Crystal  Symmetry  System  Method  Surface energy [J/m²]
intermetallic ScRu2Bi (110)  Fm-3m  9.1 Å film  PET-MAD-S 1.6 (machine-learned potential)  1.59